Calculated properties

We ran HSE06 on KAlOS in Cmce, no. 64 and found that its calculated band gap is 4.46 eV.
We ran r²SCAN on MgTi2B6 in P6/mmm and found that its ρ_calc is 3.85 g cm⁻³, its energy above the convex hull of competing phases is 10 meV/atom, its cohesive energy per atom is 6.14 eV per atom and its density of states at the Fermi level is 0.09 per eV per atom.
When BiCdO2Cl in I4mm, no. 107 is calculated with r²SCAN+rVV10, the calculated Eg (direct) is 2.36 eV.
When Ti3VC3N in R3m, no. 160 is calculated with r²SCAN, the average volume per atom is 9.6 A^3/atom.
When BaAu2GeSe4 in I222, no. 23 is calculated with r²SCAN+rVV10, the ΔHf is -0.77 eV per atom.
When La2N3H3 in P-1, no. 2 is calculated with r²SCAN, the ΔHf is -0.98 eV per atom.
We ran r²SCAN on LaZn3As3 in P63/mmc, no. 194 and found that its calculated band gap is 0.34 eV.
We ran r²SCAN on V3Fe3Si2 in R-3m, no. 166 and found that its G is 123 GPa and its Young's modulus E is 299 GPa.